r2SCAN predicts that Sc$_4$Sb$_3$S (Cmmm) has a volume of 23.5 Å³ per atom. r2SCAN predicts that Pd$_3$Tl$_2$Se$_2$ (R$\bar{3}$m) has a bulk modulus of 54 GPa. r²SCAN+rVV10 predicts that Cs$_4$RbH$_5$ (R$\bar{3}$m) has a hole mass (in the ab plane) of 0.86 m_e and a hole mass (along c) of 0.90 m_e. r2SCAN predicts that YMnCo$_3$B (P6/mmm) has a log moment slope with log volume of 1.18 and a hydrostatic bulk modulus of 134 GPa.